{"formula": "CaSeO4", "sg": "No. 88", "case": "H at the O position (H_O), 1 in 16", "xc": "r²SCAN", "unit-cell parameter c [Å]": 11.60, "average distance from the dopant site to its nearest neighbor [Å]": 2.073, "relative change in mean atomic volume [%]": 1.057}